## TiNb$_2$Mn (Immm)
MACE-MPA-0 (machine-learned potential) results
volume: 15.8 Å³/atom